| formula | space group | method | reflectance at 450 nm [%] | reflectance at 550 nm [%] | reflectance at 633 nm [%] | reflectance at 650 nm [%] |
|---|---|---|---|---|---|---|
| Y6C2TeSe3 | C2/m | r²SCAN | 28 | 25 | 26 | 25 |